First-principles data

| compound | space group | case | theory | average displacement of first-nearest-neighbor atoms away from the defect site [angstrom] | largest host-atom relaxation distance [angstrom] |
|---|---|---|---|---|---|
| Cr4S3Se3 | R3 | neutral Cr vacancy (site 1 of 4), 30-atom cell | r2SCAN | 0.026 | 0.095 |
| Sc1 Sn3 | P63/mmc, hexagonal | V_{Sc} (q = 0) center, calculated in a cell of 24 atoms | PBEsol | -0.041 | 0.071 |